Computed values

formula	space group	system	theory	calculated band gap [eV]
ordered Sn0.5Ge0.5	P-3m1, no. 164	(10-10) face, 11.1 Å thick hydrogen-passivated film	r2SCAN+D3(BJ)	0.00
BeInN	Cmce, no. 64	(001) face, slab thickness = 10.1 Å	DFT (PBE)	0.00